First-principles data

PBEsol+D3 run on Ga2S3 (space group Imm2), (100)-oriented surface, film thickness 5.4 Å (remark: doubtful: it includes the strain energy of another functional's geometry) finished: surface energy = 0.73 J/m²